We ran revPBE on InAlPAs [R3m, rhombohedral] and found that its calculated min. direct gap is 0.694 eV.
When a neutral vanadium-on-silicon antisite (next to 2 Nb, 5 Si and 3 V) in Nb₂VSi₆ [C222, orthorhombic] (36-atom cell, chemical potentials of the pure elements) is calculated with DFT-PBEsol, the energy of formation is 1.6 eV.